First-principles data

## monoclinic Ni3PdTe8 (No. 12)
MACE-MPA-0 (machine-learned potential) results
K_0: 44 GPa

## triclinic Ga2MgS2Se2 (No. 1)
r2SCAN meta-GGA results
K_0: 41 GPa

## monoclinic Au3Bi3SeTe5 (No. 8)
r2SCAN meta-GGA results
remark: doubtful: the cells may differ in a second way, such as a distortion that only some of them made, so their differences needn't come from the stated change
K_0: 26 GPa

## rhombohedral aluminium carbide
SevenNet-0 (machine-learned potential) results
K_0: 158 GPa
measured: bulk modulus 233 GPa

## tetragonal Ba4CaO5 (No. 87)
rigid-ion Morse (force field) results
K_0: 63 GPa

## tetragonal Re4Ti5W (No. 123), at 4 GPa
DFT (PBEsol) results
K_0: 252 GPa

## orthorhombic Ag3Au2In2Ni (No. 38)
MACE-MPA-0 (machine-learned potential) results
K_0: 94 GPa

## monoclinic rubidium hydrogen selenide (No. 11)
PET-MAD-S 1.6 (machine-learned potential) results
K_0: 12 GPa